- Co7Ag3 in Amm2: EAM (force field) shear modulus (Hill average) 43.03 GPa, Young's modulus (Hill average) 117.8 GPa, Poisson's ratio (Hill average) 0.369, longitudinal speed of sound in a polycrystal 4.701 km/s, transverse speed of sound in a polycrystal 2.145 km/s, elastic Debye temperature 305.6 K
- Ca2MgMoO6 in Fm-3m: HSE06 shear modulus (Hill average) 86.32 GPa, Young's modulus (Hill average) 217.8 GPa, elastic constant C11 277.9 GPa, elastic constant C12 89.28 GPa, elastic constant C44 81.36 GPa, Poisson's ratio (Hill average) 0.262
- Rh₃Ta₂ in Fdd2, No. 43: PET-OMat-S (machine-learned potential) shear modulus (Hill average) 64.12 GPa, Young's modulus (Hill average) 176.1 GPa, Poisson's ratio (Hill average) 0.373, longitudinal speed of sound in a polycrystal 4.728 km/s, transverse speed of sound in a polycrystal 2.128 km/s, elastic Debye temperature 285.2 K
- LaLu3Cr4C2Si4 in Amm2: PET-OMat-S (machine-learned potential) shear modulus (Hill average) 71.61 GPa, Young's modulus (Hill average) 174.7 GPa, highest zone-centre vibration of the computed cell 638.7 cm⁻¹, energy of mixing from La2Cr2CSi2 and Lu2Cr2CSi2 in the I4/mmm structure 26.89 meV/atom, Poisson's ratio (Hill average) 0.220, longitudinal speed of sound in a polycrystal 5.203 km/s